Simulation summary

HSE06 predicts that Ti_Hf–Y_Zr in HfO4Zr (Pc, no. 7) (an ordered alloy) has a binding energy of the complex for Fermi level in the middle of the gap (positive = bound) of 0.14 eV, a binding energy of the complex for Fermi level at the conduction band minimum (positive = bound) of -0.27 eV and a binding energy of the complex for neutral pair from neutral constituents (positive = bound) of 0.26 eV.
r2SCAN+rVV10 predicts that the (1 1 1) cubic perovskite Br3CsGe surface (terminated by half a plane of Ge over CsBr3) has a Δz of surface Ge (positive away from the slab center) of 0.15 angstrom.
r2SCAN+rVV10 gives the (1 1 0) AgGaHg2Se4 surface (I-42m, no. 121) (terminated by half a plane of Hg over Se) a γ_surf of 0.44 J/m².
r2SCAN+rVV10 gives the (0 1 0) C11H10Cl2CuIN2S2 surface (P-1, no. 2) (terminated by H over S, C and CHS, from the bulk band edges) a VBM depth below vacuum of 3.92 eV.
r2SCAN+rVV10 gives the (011) surface of Cu2SiTe3 (Imm2) (ending in half a plane of Cu over Te and Si and, on the other side, ending in half a plane of Cu over Te and Cu) an averaged surface energy E_surf of 0.52 J/m² and a mean direction-averaged surface stress (tensile positive) of 0.0 N/m.
HSE06 predicts that AsCuSe2 (Cm, no. 8) has a calculated bandgap in the monolayer limit of 0.56 eV.
r²SCAN predicts that Hf4C3O (Cmmm) has a nearest-neighbour Hf–C distance of 2.25 angstrom and a nearest-neighbour Hf–O distance of 2.34 angstrom.
r²SCAN predicts that the (001) surface of AgAsSe (P21) (ending in Ag over Se) has a γ_surf of 0.25 J/m².